Computed values

Within HSE06, In<sub>2</sub>Mg<sub>3</sub>Sn<sub>6</sub> (P-1) is found to have a calculated band gap of 0.00 eV.